Simulation summary

Q: What does r2SCAN give for the (101) La4O4SeS2 surface (space group Amm2, no. 38)?
A: The specific surface energy is 0.72 J m⁻².

Q: What does r2SCAN give for the (031) surface of LiSrTa2O6F (space group Imma)?
A: The specific surface energy is 1.23 J m⁻².

Task: estimate the r2SCAN result for the (102) Sr2Pt4ZnSi3 surface (space group P-4m2, no. 115).
Answer: specific surface energy 1.03 J m⁻²

Q: What does r2SCAN+rVV10 give for the (111) surface of La4O (space group Pm-3m)?
A: The specific surface energy is 0.91 J m⁻².